Calculated properties

| crystal | symmetry | theory | surface energy per unit area [J m-2] |
|---|---|---|---|
| Sc$_3$GeN$_2$(10$\bar{1}$1) surface | P6$_3$/mmc, #194 | r2SCAN+rVV10 | 1.85 |